DFT results

At the r2SCAN level, Pb$_{2}$Cu$_{4}$CdZnS$_{8}$ (P-42m) shows a shear modulus of 22 GPa and a Young's modulus of 60 GPa.
According to r2SCAN, the (310) surface of titanium(III) oxyfluoride (P4$_{2}$/m) has a surface energy of 0.69 J/m2.